First-principles data

Task: estimate the DFT-PBEsol result for a film, in (110) orientation, of AsSn (about 12 Å thick, with Si for the outermost Sn).
Answer: work function φ 4.90 eV

Q: What does DFT-PBEsol give for the (100) surface of V2MoB4 [Immm] (6.0 Å film)?
A: The work function φ is 4.70 eV.

Q: What does DFT (r2SCAN) give for the (010) surface of PdAu6In2 [C2/m] (4.1 Å film) (remark: doubtful: the cells may differ in a second way, such as a distortion that only some of them made, so their differences needn't come from the stated change)?
A: The work function φ is 4.50 eV.

Q: What does hybrid DFT (HSE06) give for a film, in (101̄0) orientation, of Ca₂In₆Mg (about 11 Å thick (on the ordered crystal's own axes))?
A: The work function φ is 3.53 eV.

Q: What does BEEF-vdW give for FeGaMn₂ (110) [F4̄3m] (8.0 Å film) (remark: doubtful)?
A: The work function φ is 4.76 eV.

Q: What does BEEF-vdW give for the (110) surface of La3RhAu [Cmcm] (11.7 Å film)?
A: The work function φ is 3.05 eV.

Task: estimate the DFT (r2SCAN) result for a film, in (100) orientation, of PdSn₂SrZn (about 9 Å thick (on the ordered crystal's own axes), with Au for the outermost Pd).
Answer: work function φ 3.99 eV

Q: What does DFT (r2SCAN) give for Co₃Fe₄ (101) [I4/mmm] (8.3 Å film)?
A: The work function φ is 3.94 eV.

Task: estimate the DFT-PBEsol result for NRhTi₂ (112̄0) [R3̄m] (7.3 Å film).
Answer: work function φ 3.58 eV

Q: What does DFT (LDA) give for Co₂Ga₄RuY (101̄0) [R3̄m] (4.7 Å film) (remark: doubtful)?
A: The work function φ is 3.94 eV.

Q: What does DFT (r2SCAN) give for Cu₃Ge₂Sr (100) [C2/m] (21.3 Å film)?
A: The work function φ is 3.85 eV.

Task: estimate the rVV10 result for a sheet of CoO2 [R-3m] (4 layers).
Answer: work function φ 7.82 eV